Crystal; System; Theory; Remark; Result
the gas-phase dissociative ionization e⁻ + PMe2(NiPr2) → PMe(NiPr2) + CH3⁺ + 2 e⁻; -; ωB97M-V//ωB97X-D3(BJ); not checked against measurements; thermochemical onset at 0 K 12.79 eV
amorphous InGaZnO_x (In/Ga/Zn molar ratio 1/4/1); "O atom (bonded to 3 Ga; 2.73 Å from the defect) at interstitial H (charge -1; as a hydroxyl; nearest metals Ga at 2.4 Å, Ga at 2.4 Å, Ga at 2.5 Å, In at 2.6 Å and Ga at 2.8 Å)"; HSE06 on r2SCAN geometries; "such values missed their lab check; a learned potential made the glass; metals trap two of the electrons, and in HSE06 such forms are almost never as stable as charge +1; includes a lasting rearrangement of the glass"; C_Q (e²qQ/h) of ¹⁷O 4.99 MHz